Ru(0001) with one fcc-bound H atom per top-layer Ru atom, N atom (bonded to C and N, and to Ru of the surface) of intact adsorbed 1,2,4-triazole, at a coverage of 0.99/nm² by PBEsol ΔSCF on r²SCAN+rVV10 geometries (remark: its lab check passed, but had no case like this) → core-level N 1s binding energy (from the Fermi level, calibrated to one measured line) 400.02 eV
CF2 adsorption complex on clean Ta(110), molecular adsorption, coverage 0.81 nm⁻² by r²SCAN+rVV10 (remark: at best metastable, as a reacted form is lower in r2SCAN+rVV10) → deformation energy of the surface 0.24 eV, deformation energy of the adsorbate 0.76 eV, interaction energy of the deformed adsorbate and surface -3.93 eV, nonlocal dispersion term of the adsorption energy -0.21 eV, zero-point energy change on adsorption 0.01 eV, highest harmonic wavenumber of the adsorbate 747 cm-1
an adlayer of atomic Cl on Si-terminated hexagonal MoSi2(10-11), 1.07 nm² cell by optB88-vdW//rev-vdW-DF2 (remark: not checked against measurements) → mean formation energy per adsorbate (0.9 per nm², against Cl2(g)) -2.21 eV, mean formation energy per adsorbate (3.7 per nm², against Cl2(g)) -2.03 eV
h-BN on monolayer MoS2, B atom (bonded to 3 N at 1.44 Å; 5.1 Å into the h-BN from the interface) in a stack by HSE06 on HSE06+D3(BJ) geometries (remark: one small model of the interface) → intrinsic-atomic-orbital (IAO) charge of B (ground state) 0.46 e
clean Si(100)-p(2×2) with buckled dimers, Cl atom (bonded to Al, and to Si of the surface; one of 2 alike) of intact adsorbed AlCl3, at a coverage of 0.85/nm² by r²SCAN+rVV10 → bond length Cl-Al 2.30 Å, bond length Cl-Si (to the surface) 2.38 Å, height above the adsorbate-free surface's top heavy atom 1.8 Å
LiF(100), reaction Li* + F* + H2(g) → LiH* + HF(g) at a top Li atom (originally bonded to 5 F), in-plane supercell area: 1.18 nm2 by RPBE//r²SCAN+rVV10 (remark: not checked against measurements) → reaction energy of the ligand's uptake 2.38 eV
isomerization of the cyclic adsorbate cyclo[C(CH2CH3)(O)CHCCHCH]* to ring-opened CH3CH2C(O)CHCCHCH* on Ir(211) by RPBE//rev-vdW-DF2 (remark: not checked against measurements) → reaction energy (each species adsorbed separately) -0.77 eV
the gas-phase reaction CoCp(C2H4)2 + H2 → CoH(C2H4)2 + CpH by PBE0-D3(BJ) → magnitude of the transition state's imaginary frequency 996 cm-1, H-H distance in the transition state (breaking bond) 1.129 Å, Co-C distance in the transition state (breaking bond) 2.266 Å, C-H distance in the transition state (forming bond) 1.418 Å, Co-H distance in the transition state (forming bond) 1.538 Å